According to r²SCAN, MgRu4Ta3 in Pmmm, orthorhombic has a plasma frequency of 3.49 eV, a rms Fermi velocity of 4.41 ×10⁵ m/s, a resistivity times mean free path of 19.5 ×10⁻¹⁶ Ω m², a lowest plasma frequency of 2.63 eV, a highest plasma frequency of 4.17 eV and a resistivity times mean free path along best axis of 14.0 ×10⁻¹⁶ Ω m².

According to r²SCAN, Gd3OZn in Pm-3m, cubic has a bulk modulus of 80 GPa.